DFT results

* PdO2F (C222_1, orthorhombic): LDA density of states within about 0.2 eV of the Fermi level 0.484 states/eV per atom
* TaMoPtNi (Pmmm, orthorhombic): PBEsol bulk modulus 264 GPa
* cobalt monoaluminide (CoAl) (P2_13, cubic): HSE06 calculated band gap 0.46 eV [experiment: CoAl (Pm-3m): band gap 0 eV (metallic, no gap)]
* HfSSe (P3m1), -2% biaxial strain in the (0001) plane: HSE12s calculated smallest direct gap 1.742 eV
* In3BAs4 (Pmm2): HSE06 calculated band gap 0.44 eV
* Sr3BSbO3 (P6_3/mmc, hexagonal): PBEsol elastic constant C33 84.02 GPa, elastic constant C44 32.21 GPa, Poisson's ratio (Hill average) 0.229, longitudinal speed of sound in a polycrystal 4.889 km/s, transverse speed of sound in a polycrystal 2.897 km/s, elastic Debye temperature 348.4 K
* HgSnS2 (P4/mmm): HSE06 calculated band gap 0.00 eV
* L12 Fe3Pt: r²SCAN net magnetic moment 2.34 μB per atom [experiment: saturation moment per atom 2.24 μB (Cu3Au type, 0 K, ordered state)]